First-principles data

At the r²SCAN level, ScCo2Al [Fm-3m] (on the lattice of ScCo2Sn) (remark: without LO-TO splitting) shows a highest optical phonon frequency at Γ of 274 cm-1.
According to PET-OMat-S (machine-learned potential), TiNiRu<sub>5</sub> [P4/mmm, tetragonal] (remark: without LO-TO splitting) has a highest optical phonon frequency at Γ of 286 cm-1.
At the HSE06 level, WPd<sub>4</sub> [R-3m, rhombohedral] (remark: without LO-TO splitting) shows a highest optical phonon frequency at Γ of 223 cm-1.
At the PET-MAD-S 1.6+D3(BJ) (machine-learned potential) level, MgZnSi2Sb3P [P1] (+0.8% uniaxial strain along [001]) (remark: without LO-TO splitting) shows a highest optical phonon frequency at Γ of 429 cm-1.
At the r²SCAN level, SrMg<sub>2</sub>Zn<sub>2</sub> [C2/m, monoclinic] (remark: without LO-TO splitting) shows a highest optical phonon frequency at Γ of 248 cm-1.
According to PET-OMAD-S+D3(BJ) (machine-learned potential), ZnN<sub>6</sub> [P2<sub>1</sub>/c, monoclinic] (-0.75% [010] uniaxial strain) (remark: without LO-TO splitting) has a highest optical phonon frequency at Γ of 2282 cm-1.
According to MACE-MPA-0 (machine-learned potential), InAl<sub>3</sub>N<sub>2</sub>As<sub>2</sub> [Cm, monoclinic] (remark: doubtful: it relaxed to a cell whose proportions differ from the given one's by over 8%; without LO-TO splitting) has a highest optical phonon frequency at Γ of 502 cm-1.
According to HSE06, MgCdSnS<sub>3</sub> [P3m1, trigonal] (+1% (11-20) biaxial strain, out-of-plane dimension fixed) (remark: without LO-TO splitting) has a highest optical phonon frequency at Γ of 294 cm-1.